Calculations on the trigonal O6 Sn1 Ti2(10$\bar{1}$1) surface (P$\bar{3}$1m) (d$_{slab}$ = 12.4 Å) with optPBE-vdW (remark: doubtful: it includes the strain energy of another functional's geometry) yield a specific surface energy of 0.95 J/m2.
With r2SCAN meta-GGA, we obtain for the orthorhombic Ba1 In5 Ir2(100) surface (Immm) (d$_{slab}$ = 8.7 Å) a specific surface energy of 0.93 J/m2.
With r2SCAN+rVV10, we obtain for the cubic Cs2 I6 Po1(111) surface (Fm$\bar{3}$m) (d$_{slab}$ = 6.8 Å) a specific surface energy of 0.13 J/m2.
Calculations on the monoclinic Mo4 Ta1 Ti2 W2(001) surface (C2/m) (d$_{slab}$ = 6.7 Å) with HSE06 hybrid DFT (remark: doubtful: it includes the strain energy of another functional's geometry) yield a specific surface energy of 2.89 J/m2.
With PET-MAD-S 1.6 (machine-learned potential), we obtain for the rhombohedral Hg1 Pb2 Sr4(0001) surface (R$\bar{3}$m) (d$_{slab}$ = 9.2 Å) a specific surface energy of 0.42 J/m2.
Calculations on the (100) surface of TiCoGe2 (P4/nmm) (3.7 Å film) with r2SCAN meta-GGA yield a specific surface energy of 1.37 J/m2.
Calculations on the trigonal C1 Mo1 V1(11$\bar{2}$0) surface (P3m1) (d$_{slab}$ = 4.4 Å) with DFT (PBEsol) yield a specific surface energy of 3.66 J/m2.
Calculations on the (010) surface of SrMgAu (Pnma) (4.5 Å film) with HSE06 hybrid DFT (remark: doubtful: it includes the strain energy of another functional's geometry) yield a specific surface energy of 0.59 J/m2.